{"compound": "Ga5N2As3", "space_group": "R3m", "system": "under 3 GPa", "method": "DFT-PBEsol", "volume [Å3/atom]": 17.3}
{"compound": "WTa2Ti", "space_group": "P4/mmm", "system": "at the lattice parameters of TiTa2Cr", "method": "DFT (LDA)", "electronic DOS in a window of about ±0.2 eV centered on the Fermi energy [states/eV per atom]": 1.256, "mean Fermi velocity ⟨v_F⟩ [10⁵ m/s]": 4.467}
{"compound": "AuAg5Hf6", "space_group": "Cmm2", "method": "DFT (r2SCAN)", "volume [Å3/atom]": 19.3}
{"compound": "cubic Na3Sb", "space_group": "Fm-3m", "system": "under biaxial strain of +1.5% in the (001) plane", "method": "hybrid DFT (HSE06)", "calculated lowest direct bandgap [eV]": 1.068, "measured": "Na3Sb (hexagonal, P63/mmc): band gap = 1.1 eV (n-type photocathode)"}